WC run on CrAs2 (chromium diarsenide) [P-6m2] (remark: without LO-TO splitting) finished: top zone-centre optical mode = 346 1/cm
MACE-MPA-0 (machine-learned potential) run on SnMgNa2Se4 [I-4] (remark: doubtful: it relaxed to a cell whose proportions differ from the given one's by over 8%; without LO-TO splitting) finished: top zone-centre optical mode = 257 1/cm